First-principles data

Crystal; System; Functional; Remark; E_a from the adsorbed state [eV]; Transition state energy with respect to the isolated reactants [eV]; E_a,rev (from adsorbed products) [eV]; Overall activation energy, largest rise from any state to a later one, with desorption included [eV]
α-cristobalite SiO2(101) terminated by 4.9 non-geminal single silanol groups per nm²; "reaction Hf-O-H* + Ti(OMe)4 → Hf-O-Ti(OMe)3* + MeOH (next cycle's ligand exchange; following O-H* + HfCl4 → O-HfCl3* + HCl and then O-HfCl3* + H2O → O-HfCl2(OH)* + HCl and then O-HfCl2(OH)* + H2O → O-HfCl(OH)2* + HCl and then O-HfCl(OH)2* + H2O → O-Hf(OH)3* + HCl; the grafted Hf is bonded to one O and one OH of the surface), 1.63 nm² cell"; RPBE//r2SCAN+rVV10; r2SCAN+rVV10 missed its lab check on barriers; 0.84; 0.35; 0.71; 0.84
chlorine-terminated Si(110) surface; "reaction SiH4(g) + Cl* → H* + SiH3Cl(g) (exchange with a surface group; the two bonds swap partners) at a surface Si atom, 1.25 nm² cell"; RPBE//r2SCAN+rVV10; "not checked against measurements; includes the strain of a crowded layer"; 2.83; 2.92; 3.63; 2.92